Calculated properties

the reaction Ni(Me-amd)2* → Ni(CH3NC(CH3)NCH2)(Me-amd)* + H* on Al/Ni-terminated NiAl(110) precovered with 7.3 CH3 per nm² (1.64 nm² cell, Me-amd: N,N'-dimethylacetamidinate) was studied in RPBE//rev-vdW-DF2 (remark: the surface itself rearranges; a bond is so stretched that an adsorbate may be little more than its pieces; the layer rearranges into a higher form than its reference, and a lower one may exist; the barrier may be far too high, as the path may not begin at the reactant's lowest pose; the reactant is unbound in this method, so this means little), where its barrier height from the adsorbed reactant to the transition state equals 1.89 eV.